DFT results

Calculations on rhombohedral silver bifluoride (AgHF2) [R-3m] with LDA (remark: doubtful: it includes the strain energy of another functional's geometry) yield a formation energy from the elements of -1.4 eV per atom.